First-principles data

rhombohedral Al2AgLi2 in R-3m
functional: phonons alone in r2SCAN, at 300 K
electron mean free path λ at 300 K (r2SCAN): 25.1 nm

cubic AlCu2Li in Fm-3m
functional: phonons alone in r2SCAN, at 300 K
electron mean free path λ at 300 K (r2SCAN): 18.9 nm

LaPtGe in I41md
functional: phonons alone in r2SCAN, at 300 K
electron mean free path λ at 300 K (r2SCAN): 2.2 nm

trigonal InPtNiSb in P3m1
functional: phonons alone in r2SCAN, at 300 K
electron mean free path λ at 300 K (r2SCAN): 11.8 nm

rhombohedral CaSiH in R-3m
functional: phonons alone in r2SCAN, at 300 K
electron mean free path λ at 300 K (r2SCAN): 7.6 nm

ScAgAu3 in Cm
functional: phonons alone in r2SCAN, at 300 K
electron mean free path λ at 300 K (r2SCAN): 16.5 nm

cubic PtRuScLu in F-43m
functional: phonons alone in r2SCAN, at 300 K
electron mean free path λ at 300 K (r2SCAN): 51.4 nm

tetragonal GaZn2Nb in P42/mmc
functional: phonons alone in r2SCAN, at 300 K
electron mean free path λ at 300 K (r2SCAN): 25.2 nm

ThNi2H2 in P6/mmm
functional: phonons alone in r2SCAN, at 300 K
electron mean free path λ at 300 K (r2SCAN): 6.3 nm

TiSb2 in I4/mcm
functional: phonons alone in r2SCAN, at 300 K
electron mean free path λ at 300 K (r2SCAN): 16.4 nm

trigonal Lu2PI2 in P-3m1
functional: phonons alone in r2SCAN, at 300 K
electron mean free path λ at 300 K (r2SCAN): 9.5 nm

C15 Pt2Na in Fd-3m
functional: phonons alone in r2SCAN, at 300 K
electron mean free path λ at 300 K (r2SCAN): 13.0 nm

tetragonal Y4CS3 in I4/mmm
functional: phonons alone in r2SCAN, at 300 K
electron mean free path λ at 300 K (r2SCAN): 6.7 nm

tetragonal RuTcTi2 in P4/mmm
functional: phonons alone in r2SCAN, at 300 K
electron mean free path λ at 300 K (r2SCAN): 11.9 nm

TiSiTe in P4/nmm
functional: phonons alone in r2SCAN, at 300 K
electron mean free path λ at 300 K (r2SCAN): 14.1 nm

tetragonal AuTcSc2 in P4/mmm
functional: phonons alone in r2SCAN, at 300 K
electron mean free path λ at 300 K (r2SCAN): 13.6 nm